DFT results

Task: estimate the r2SCAN-D4/SMD//B3LYP-D4 result for water-induced Si–Si bond scission in the Si(OH)3-SiH2OH cluster model of silicon in aqueous solution (in pure water, 3 extra waters treated explicitly, associative pathway other than the most favorable one found) (remark: this method missed its lab check).
Answer: Gibbs free energy barrier at 25 °C (largest rise from the reactants or any preceding minimum) 103.5 kJ mol⁻¹

Q: What does LC-ωPBE-D3(BJ)/SMD//B3LYP-D4 give for the oxidation of the Si–Si bond in the silicon cluster model SiH2(OH)–Si(OH)3 by aqueous peracetic acid (reactants plus 3 explicit H2O, etchant conc. 1 M, multistep oxidative route) (remark: this method missed its lab check)?
A: The Gibbs free energy barrier at 25 °C (largest rise from the reactants or any preceding minimum) is 77.8 kJ mol⁻¹ and the log₁₀(k_TST/s⁻¹) per bond (25 °C, [etchant] = 1 M) is -0.8.

Task: estimate the PBE0-D3(BJ)/SMD//B3LYP-D4 result for the cleavage of the Si–Si bond in the Si cluster model Si(SiH3)3-SiH3 by aqueous OH⁻ (3 additional explicit water molecules, 1 M etchant, associative pathway, not the lowest path found) (remark: this method missed its lab check).
Answer: Gibbs free energy barrier at 25 °C (largest rise from the reactants or any preceding minimum) 80.6 kJ mol⁻¹

Q: What does r2SCAN-D4/SMD//B3LYP-D4 give for aqueous-phase silicon–oxygen bond cleavage by H3PO4 in hydrogen silsesquioxane modeled as the SiH(OH)2–OSiH3 cluster (3 added explicit waters, c(etchant) = 1 mol/L, along the associative path) (remark: this method missed its lab check)?
A: The Gibbs free energy barrier at 25 °C (largest rise from the reactants or any preceding minimum) is 66.6 kJ mol⁻¹ and the log₁₀(k_TST/s⁻¹) per bond (25 °C, [etchant] = 1 M) is 1.1.